1. Al in Fm-3m, W-N pair (W on Al's site and interstitial N), 108-site supercell: PBEsol on rescaled r2SCAN geometries (remark: not checked against measurements; the interaction reaches far, so further shells and periodic images may matter; may not be converged with the k-mesh) binding energy of the lowest-energy configuration found (positive = attractive) 0.106 eV
2. (101) surface of α-cristobalite SiO2 with 4.9 Q³ silanols per nm², reaction O-H* + TiCp(OMe)3 → O-Ti(C5H5)(OMe)2* + MeOH (first ligand exchange), simulation box cross-sectional area: 1.63 nm2: HSE06-D3(BJ)//r2SCAN+rVV10 calculated band gap of the thin slab before the reaction step (surface states included) 7.75 eV, top of the slab's occupied states referenced to vacuum before the step -9.20 eV, vacuum-referenced LUMO level of the slab prior to the reaction -1.44 eV, calculated gap between the highest occupied and lowest unoccupied levels of the thin slab at the transition state (surface states included) 4.79 eV, calculated band gap of the thin slab after the reaction step (surface states included, any gas-phase product removed) 5.10 eV, vacuum-aligned highest occupied eigenvalue of the slab in the final state without any gas-phase product -6.88 eV
3. Ru in P6_3/mmc, No. 194, substitutional-interstitial Mg-O pair (Mg on the Ru site), 96-site cell, d_pair = 3.91 Å, 1 host neighbor in common, CN(O–Ru) = 4: RPBE on rescaled r2SCAN geometries (remark: not checked against measurements; may not be converged with the k-mesh) binding energy (positive for attraction) 0.016 eV
4. (V_O + F) near the interface of polar-oriented Al0.25Ga0.75N with overlying SiO2, 1.0 Å into amorphous SiO2 from interface 1 (metal-polar Al0.25Ga0.75N(0001)/SiO2): DFT (r2SCAN) (remark: one site in one model; includes a wider rearrangement of the stack; not checked against measurements) E_pass (vs. F2 molecules, EF at Al0.25Ga0.75N midgap, exothermic if negative) -5.95 eV, HF-based passivation reaction energy with 1/2 H2 by-product (negative if exothermic), Fermi energy at mid-gap of Al0.25Ga0.75N -3.13 eV
5. amorphous indium gallium zinc oxide with an atomic ratio of In:Ga:Zn = 2:1:2, Ga atom (bonded to 4 O; 3.98 Å from the defect) at an O vacancy holding two H (charge +2; as one H on metal and a hydroxyl; the missing O was bonded to 2 In and 1 Zn; nearest metals In at 1.8 Å, Zn at 2.5 Å, Zn at 2.7 Å, In at 2.8 Å and Zn at 3.2 Å): DFT (r2SCAN) (remark: such values missed their lab check; a learned potential made the glass; the structure isn't a minimum in HSE06; includes a lasting rearrangement of the glass) C_Q(⁷¹Ga) 21.2 MHz, EFG tensor asymmetry 0.14
6. antipolar orthorhombic Pbca HfO2 with cation fractions of 3.12% scandium and 3.12% phosphorus, no applied stress, one SQS realization with cell contents Hf30ScPO64: r2SCAN+rVV10 effective coordination of Sc atoms 6.8, average length of bonds to Sc 2.160 Å, effective coordination of Hf atoms 6.7, average length of bonds to Hf 2.128 Å, effective coordination of P atoms 4.0, average length of bonds to P 1.562 Å
7. TS3 of aqueous Al-O bond cleavage in Al(OH)2(H2O)-OAl(OH)2(H2O) (an Al2O3 cluster model) by H2O2 with its O-O bond intact, 3 further explicit waters, etchant at 1 mol/L, a path on which the metal first binds the new group; at this point: Al-O breaks and H transfer: B3LYP-D4/C-PCM Al(central)–O(leaving) bond length 2.630 Å, magnitude of the imaginary vibrational frequency 109 cm-1
8. wurtzite AlN in P6_3mc, No. 186, aluminum self-interstitial, N↑ − N↓ equivalent to 1 μB at q = 0 and 0 μB at q = -1, higher-lying local minimum at q = -1: DFT (r2SCAN) (remark: this method missed its lab check) ε(0/-) − Ev 4.76 eV, Ec − ε(0/-) 0.15 eV
9. Al(CH3)3 adsorbed at Al/Ni-terminated NiAl(110) with 1.2 nm⁻² of pre-adsorbed iPr-dad, 1.64 nm² cell, iPr-dad: 1,4-diisopropyl-1,4-diazabutadiene: r2SCAN+rVV10//rev-vdW-DF2 (remark: the same calculation in rev-vdW-DF2 missed its lab check on clean surfaces; the clean surface's cell may differ in width) E_ads − E_ads(clean surface), positive if weaker -0.07 eV
10. Ar solute atom at the Σ9 (221) symmetric tilt grain boundary about the [1-10] axis in body-centred cubic Mo, area per solute atom of 0.89 nm²: DFT (PBEsol) (remark: only its sign in r2SCAN was checked against measurements) effect of solute on work of separation, per solute atom, Rice-Wang (positive = cohesion-enhancing, negative = embrittling), without solute rearrangement to other surface sites -4.26 eV
11. amorphous indium gallium zinc oxide with an atomic ratio of In:Ga:Zn = 2:3:1, O atom (bonded to 2 In and 1 Ga at 1.86 to 2.14 Å) (the 2nd highest in coupling of 3 such), quenched, defect-free, sample ID 3: r2SCAN with semicore states (remark: such values missed their lab check; a learned potential made the glass) nuclear quadrupole coupling constant C_Q of ¹⁷O 4.39 MHz
12. amorphous gallium zinc oxide with an atomic Ga:Zn ratio of 1:5, O atom (neighbours Ga at 1.95 Å (which has 4 O), Zn at 1.95 Å (4 O), Zn at 1.96 Å (4 O), Zn at 2.02 Å (4 O)), non-defective cell, melt-quench realization 3, spectrum broadened by 1 eV, photon energies calibrated using the experimental ZnO peak: LAK with a full core hole on r2SCAN geometries (remark: not checked against measurements; a learned potential made the glass) peak absorption cross section at the oxygen K edge (1st peak out of 3) 1.04 Mb, O K-edge absorption cross section at the 2nd of 3 peaks 0.99 Mb, absolute height of the 3rd of 3 oxygen K-edge absorption peaks 0.40 Mb
13. otherwise H-covered Si(110), band of the symmetric Ge-H stretch of GeH3 bonded to Ge (one mode per cell) at the reacting site after the step Ge2H6(g) → Ge2H5* + H* (at two bonded surface atoms (bare Si and bare Si)), 1.3 nm² cell: DFT (PBEsol) (remark: the product may have lower forms) harmonic wavenumber 2069 cm-1
14. bare cubic bixbyite In2O3(111), band of the In-O stretch of O bonded to In and Mo (2 modes per cell) at the reacting site after the step MoO2Cl2 → MoO2Cl* + Cl*, computational cell 1.8 nm² in area: rev-vdW-DF2 (remark: other bonds also changed, which the equation doesn't show; the product may have lower forms) avg. bond length (stretching bonds) 2.313 Å
15. amorphous Ga-Zn oxide (Ga:Zn = 5:1), O atom (neighbours Ga at 1.88 Å (which has 4 O), Ga at 1.90 Å (5 O), Ga at 1.91 Å (4 O); 2.16 Å from the defect) at an O vacancy (charge +2; the missing O was bonded to 2 Ga and 1 Zn; nearest metals Ga at 2.1 Å, Ga at 2.5 Å, Zn at 2.6 Å, Ga at 2.9 Å and Ga at 3.3 Å): LAK with a full core hole on r2SCAN geometries (remark: such values missed their lab check; a learned potential made the glass; includes a lasting rearrangement of the glass) O K-edge absorption onset shift relative to the same atom without the defect 0.63 eV, O K-edge absorption centroid shift relative to the same atom without the defect -0.42 eV
16. a bilayer of BiTeI (I-Bi-Te from the bottom) on BiTeI (Te-Bi-I from the bottom) with its upper layer shifted 7/12 of the cell's long diagonal from AbC CaB stacking, sites lettered from the bottom, anions in capitals, AbC AbC is at 1/3: r2SCAN+rVV10 (remark: not checked against measurements) stacking energy relative to AbC AbC 11.86 meV per unit cell, vertical distance between the nearest atomic planes of adjacent layers 3.450 Å
17. GaN(0001) surface precovered with 3/4 ML NH2 and 1/4 ML NH3 atop Ga, with 5.7 HF per nm² then adsorbed, periodic surface cell, 1.05 nm² in area: r2SCAN+rVV10 (remark: the polar slab has an unscreened field) ⟨q_Bader⟩ before modification, surface Ga sites taking up 1 added F 1.68 e, mean QTAIM (Bader) atomic charge of surface Ga in the modified surface, 1 added F attached 1.78 e, starting mean length of the surviving Ga–N back bonds at surface Ga to which 1 added F will be bonded 1.944 Å, mean bond distance from surface Ga carrying 1 added F to its back-bonded N neighbours, intact bonds, after modification 1.929 Å
18. rhombohedral BaTiO3 in R3m, No. 160, erbium-for-barium substitution, using elemental reference phases for the atomic chemical potentials: r2SCAN with HSE06 band edges (remark: the guest's 4f shell is frozen; not checked against measurements) formation energy for EF in the middle of the band gap -1.35 eV, favoured charge state with the Fermi energy at the middle of the band gap 1 e
19. gaseous MnF2, name: manganese difluoride: binary-encounter-Bethe (BEB) theory on G0W0 levels//ωB97X-D3(BJ) (remark: not checked against measurements) total electron ionization cross section at 12 eV 0.00565 Å², total electron ionization cross section at 15 eV 0.265 Å², total electron ionization cross section at 20 eV 1.39 Å², total electron ionization cross section at 30 eV 3.13 Å², total electron ionization cross section at 50 eV 4.90 Å², total electron ionization cross section at 70 eV 5.65 Å²
20. slab of Ge(111) whose top-layer atoms are each capped with one H, etch step (*Ge)GeCl3 → *GeCl + GeCl2(g) (GeCl2 leaving), simulation box with 1.25 nm² in-plane area: transition-state theory on HSE06-D3(BJ)//r2SCAN+rVV10 (remark: r2SCAN+rVV10 missed its lab check on barriers) log10 of the barrier-crossing rate constant in s⁻¹ at 25 °C -7.8, log10 of the barrier-crossing rate constant in s⁻¹ at 250 °C 1.1, log10 of the barrier-crossing rate constant in s⁻¹ at 600 °C 5.8
21. InAl3P4 in P-43m, No. 215, iridium-for-aluminum substitution, alloy with an ordered atomic arrangement: hybrid DFT (HSE06) d_min(Ir–P), q = +2 2.27 Å, off-center displacement of Ir (charge state +2) 0.01 Å, d_min(Ir–P), q = +1 2.29 Å, off-center displacement of Ir (charge state +1) 0.03 Å, d_min(Ir–P), q = 0 2.30 Å, off-center displacement of Ir (charge state 0) 0.08 Å
22. zinc-blende SiC, rhodium-for-silicon substitution, 3C polytype, charge state -1, S = 1, approximately Cs symmetry: PBEsol on HSE06 geometries (remark: the ground state is unsure) total carbon spin population 0.77 electrons, total rhodium spin population 0.27 electrons, total silicon spin population 0.97 electrons
23. amorphous HfO2 on amorphous Al2O3, O atom (bonded to 2 Al at 1.70 to 1.76 Å with an angle of 145°; 4.4 Å from the defect's centre; 5.5 Å into the amorphous Al2O3 from the other interface) at an O vacancy (charge 0; 4.2 Å into the amorphous Al2O3 from the interface) in a stack: HSE06 ΔSCF (remark: atoms' shifts narrowly missed their lab check; one small model of the interface; not converged with the cell's size) ΔBE(O 1s) vs. the interior mean of defect-free amorphous Al2O3 -0.73 eV
24. gas-phase silylation Ni(tmeda)Cl2 + SiH2Cl2 → Ni(SiHCl2)(tmeda)Cl + HCl, tmeda: tetramethylethylenediamine: r2SCAN-D4//ωB97X-D3(BJ) (remark: not checked against measurements) ΔH of reaction at 298 K 72.6 kJ/mol